Computed values

GaN, (V(Ga) + Fe(Ga)) complex, charge -3, spin 5/2, about C1 symmetry, nucleus: Ga with 4 N at 1.93 to 1.96 Å, 3.18 Å from the atom with the most spin; HSE06 hybrid DFT (remark: the isotropic part lacks core polarization); principal ⁶⁹Ga hyperfine value (smallest in size): 4.51 MHz; principal ⁶⁹Ga hyperfine value (middle in size): 5.28 MHz; principal ⁶⁹Ga hyperfine value (largest in size): 7.44 MHz
beta-Ga2O3 in C2/m, Fe on Ga's site, charge 0, spin 5/2, on the Ga site with 6 O at a mean 2.00 Å, about Cs symmetry, nucleus: Ga with 4 O at 1.83 to 1.86 Å, 3.34 Å from the atom with the most spin, mean of 2 alike; HSE06 hybrid DFT (remark: the isotropic part lacks core polarization); principal ⁶⁹Ga hyperfine value (smallest in size): 2.99 MHz; principal ⁶⁹Ga hyperfine value (middle in size): 3.48 MHz; principal ⁶⁹Ga hyperfine value (largest in size): 5.41 MHz